DFT results

At the scalar-relativistic LDA level, the N–Mg pair (neutral atoms, isolated) (lowest electronic state found, classical scattering by the repulsive part of the potential, by centre-of-mass energy) (remark: not checked against measurements) shows a cross section for momentum transfer at an energy of 100 eV of 1.71 Å², a cross section for momentum transfer at an energy of 300 eV of 0.869 Å², a cross section for momentum transfer at an energy of 1000 eV of 0.371 Å² and a cross section for momentum transfer at an energy of 3000 eV of 0.134 Å².
According to r2SCAN+rVV10, the reaction Si-O + H2O → Si-OH + H-O of one molecule with one Si-O bond in MgSiO₃ with an amorphous structure (lowest found in a search over such bonds) (remark: barely checked against measurements; a learned potential made the glass; probably about 0.2 eV too low, to judge by coupled cluster on molecules; the search is unsure in glasses with a metal; the attacked bond doesn't fully break) has a barrier height ΔE‡ relative to the infinitely separated molecule and glass of -0.11 eV.